Crystal	Case	Theory	Remark	Ionisation energy (mean of both faces) [eV]	Electron affinity (mean of both faces) [eV]	Theoretical band gap (counting any surface states) [eV]
T-phase (P42/nmc) Hf0.5Zr0.5O2 (110) film with 6 layers of metal ions and vacuum on both sides	indexing cell: 3.6 × 3.6 × 5.2 Å, cation order: alternating Hf/Zr planes, biaxial strain: -3%, adsorbates: none	HSE06 on r2SCAN+rVV10 geometries	not checked against measurements; it may have no barrier to the lower form; only metastable; the k-mesh can miss a band edge	8.59	3.34	5.25